DFT results

Calculations on the O atom (of those within 4 Å) whose 1s level changes most at an O vacancy (charge 0) in amorphous In-Ga-Zn-O (In:Ga:Zn = 2:1:2) with r2SCAN with half a core hole (remark: such values missed their lab check; a learned potential made the glass; some sites may ionize in a larger cell; some sites include a lasting rearrangement of the glass) yield a normalized first moment of the O K-edge absorption spectrum over 528–548 eV (1 eV broadening, calibrated to the measured ZnO peak, 5-site average for O bound to 2 In, 1 Ga and 1 Zn) of 538.49 eV, a centroid of the O K-edge X-ray absorption spectrum from 528 to 548 eV, broadened by 1 eV, aligned to the experimental peak of ZnO and averaged over the 3 O sites coordinated by 1 In and 2 Ga of 538.92 eV, a mean change in the oxygen K-edge X-ray absorption onset energy of the same atom on introducing the defect (27 sites) of -0.32 eV and a displacement of the oxygen K-edge absorption threshold energy from the same atom's defect-free value, minimum over 27 sites of -1.46 eV.